Computed values

4H-SiC(0001), with one H on each top Si atom, reaction Si-H* + Hf(NMe2)4 → Si-Hf(NMe2)3* + HNMe2 (ligand exchange on a hydrogen-ended surface), slab model with a 0.98 nm² lateral cell
functional: HSE06-D3(BJ)//r2SCAN+rVV10
remark: not checked against measurements; on the hexagonally stacked one of this polytype's two terraces
pre-reaction adsorption energy, negative when bound: -0.80 eV
energy of the separated products relative to the separated reactants: -0.05 eV

α-quartz SiO2(0001) with a geminal silanol density of 9.7 × 10^14 OH/cm², etch step (*O)2Si(OH)2 + COF2(g) → (*O)2SiF(OH) + COF(OH)(g) (COF2 replacing OH), periodic surface cell, 1.44 nm² in area
functional: ωB97M-V//r2SCAN+rVV10 with a CCSD(T) cluster correction
remark: not checked against measurements
binding energy of the reactant on the surface before reaction (negative if bound): -0.32 eV
ΔE (separated reactants → separated products): -0.50 eV
reaction energy to the adsorbed products, referenced to the separated reactants, excluding desorption: -1.24 eV
desorption energy of the volatile product: 0.74 eV

amorphous Al2O3 with 7.2 F per nm², ligand transfer F* + SnCl4 → Cl* + SnFCl3, which hands Cl to a top Al atom (originally bonded to 2 O and 2 F), 1.11 nm² cell
functional: RPBE//r2SCAN+rVV10
remark: not checked against measurements; one patch of a glass that a learned potential made; the surface is metastable, as it has a lower form
binding energy of the reactant on the surface before reaction (negative if bound): 0.72 eV
ΔE (separated reactants → separated products): 0.59 eV
reaction energy to the adsorbed products, referenced to the separated reactants, excluding desorption: 0.48 eV
desorption energy of the volatile product: 0.11 eV

p(2×2) buckled-dimer reconstruction of clean Ge(100), etch step COF2(g) → COF (on 1 Ge) + F (on 1 Ge) (COF2 breaking its C-F bond), simulation box with 1.28 nm² in-plane area
functional: r2SCAN+rVV10
remark: not checked against measurements
initial-state adsorption energy E_ad (negative for binding): -0.57 eV
reaction energy ΔE_r (product relative to isolated reactants): -1.95 eV

SrF2(111), ligand transfer F* + Al(CH3)3 → CH3* + AlF(CH3)2, which hands CH3 to a top Sr atom (originally bonded to 7 F), periodic surface cell, 1.29 nm² in area
functional: r2SCAN+rVV10
remark: not checked against measurements
binding energy of the reactant on the surface before reaction (negative if bound): -1.82 eV

β-Si3N4(0001) with mixed NH2 (6.0 per nm²) and NH (6.0 per nm²) termination, reaction N-H* + SiH2I2 → N-SiH2I* + HI (first ligand exchange), slab model with a 1.50 nm² lateral cell
functional: rev-vdW-DF2//r2SCAN+rVV10
remark: not checked against measurements
pre-reaction adsorption energy, negative when bound: -0.53 eV
energy of the separated products relative to the separated reactants: -0.15 eV
reaction energy to the adsorbed product state, referenced to the separated reactants, before desorption: -0.84 eV
desorption energy of the gas-phase product: 0.69 eV

otherwise uncovered (10-10) surface of GaN, reaction AlCl3(g) + NH2* → NH(AlCl2)* + HCl(g) (exchange with a surface group; the two bonds swap partners) at a surface Ga atom, H adsorbed on a neighbouring N atom, 1.32 nm² slab cell
functional: RPBE//r2SCAN+rVV10
remark: not checked against measurements
pre-reaction adsorption energy, negative when bound: -1.94 eV
energy of the separated products relative to the separated reactants: -0.54 eV

unpassivated, adsorbate-free Ge(001) surface, 2×1, reaction AsH3(g) → AsH2* + H* (dissociative adsorption; AsH2 goes to the Ge atom and H to the Sn atom) at neighbouring atoms of two dimers in one row (bare Ge and bare Sn), slab model with a 2.56 nm² lateral cell
functional: RPBE//r2SCAN+rVV10
remark: not checked against measurements; the adsorbed state is at another site
pre-reaction adsorption energy, negative when bound: -0.22 eV

monolayer h-BN, reaction MoCl5 → MoCl4* + Cl* (dissociative adsorption), simulation box cross-sectional area: 1.35 nm2
functional: RPBE//r2SCAN+rVV10
remark: not checked against measurements
reactant E_ad (negative for exothermic adsorption): 0.41 eV

fluorinated Y2O3(111) surface of the bixbyite phase at a F coverage of 3.1 nm⁻², ligand transfer F* + SiCl2(CH3)2 → Cl* + SiFCl(CH3)2, which hands Cl to a top Y atom (originally bonded to 3 O and 3 F), periodic surface cell, 1.94 nm² in area
functional: rev-vdW-DF2//r2SCAN+rVV10
remark: not checked against measurements
binding energy of the reactant on the surface before reaction (negative if bound): -0.68 eV
ΔE (separated reactants → separated products): -0.39 eV
reaction energy to the adsorbed products, referenced to the separated reactants, excluding desorption: -1.11 eV
desorption energy of the volatile product: 0.72 eV

Si0.5Ge0.5(100)-(2×1) with one Cl per dimer atom, etch step (*Si)SiCl3 + Cl(g) → *Si• + SiCl4(g) (Cl• breaking the last Si-Si back bond; once the site has reacted with 2 Cl2), periodic surface cell, 1.22 nm² in area
functional: rev-vdW-DF2//r2SCAN+rVV10
remark: not checked against measurements; includes the strain of a crowded layer; one random arrangement of the alloy; without the halogen atom's spin-orbit coupling
binding energy of the reactant on the surface before reaction (negative if bound): -0.51 eV

H-passivated Si(111), reaction GaCl3(g) + H* → GaCl2* + HCl(g) (exchange with a surface group; the two bonds swap partners) at a surface Si atom, slab model with a 1.15 nm² lateral cell
functional: r2SCAN+rVV10
remark: not checked against measurements
pre-reaction adsorption energy, negative when bound: -0.56 eV
energy of the separated products relative to the separated reactants: 0.24 eV
reaction energy to the adsorbed product state, referenced to the separated reactants, before desorption: -0.10 eV
desorption energy of the gas-phase product: 0.34 eV

fluorinated monoclinic HfO2(-111), with 18.3 F per nm², ligand transfer F* + HCOOH → HCOO* + HF, which hands HCOO to a top Hf atom (originally bonded to 5 F and 3 O), 1.31 nm² cell
functional: r2SCAN+rVV10
remark: not checked against measurements; the starting site has a lower form; the surface is metastable, as it has a lower form
binding energy of the reactant on the surface before reaction (negative if bound): -1.29 eV
reaction energy to the adsorbed products, referenced to the separated reactants, excluding desorption: 0.02 eV
net reaction energy including product desorption, relative to the separated reactants, for the lowest-energy surface form found: -0.32 eV

AlN(10-10) surface terminated by one NH2 per top-layer Al and one H per top-layer N, reaction N-H* + HfCl4 → N-HfCl3* + HCl (first ligand exchange), slab model with a 0.93 nm² lateral cell
functional: rev-vdW-DF2//r2SCAN+rVV10
remark: not checked against measurements
pre-reaction adsorption energy, negative when bound: -1.87 eV
reaction energy from separated reactants to separated products, best site found: -0.39 eV

bare monoclinic WO3(001), etch step CH3F(g) → CH3 (on 1 O) + F (on 1 W) (CH3F breaking its C-F bond), 1.08 nm² cell
functional: HSE06-D3(BJ)//r2SCAN+rVV10
remark: not checked against measurements
binding energy of the reactant on the surface before reaction (negative if bound): -0.63 eV
ΔE from the separated reactants to the product: -0.42 eV

hydroxylated anatase-phase TiO2 (001), terminal OH site density 4.7 per nm², reaction O-TiCl3* + H2O → O-TiCl2(OH)* + HCl (co-reactant's ligand exchange; following O-H* + TiCl4 → O-TiCl3* + HCl; the grafted Ti is bonded to one O and one OH of the surface), slab model with a 1.28 nm² lateral cell
functional: r2SCAN+rVV10
remark: not checked against measurements
pre-reaction adsorption energy, negative when bound: -1.01 eV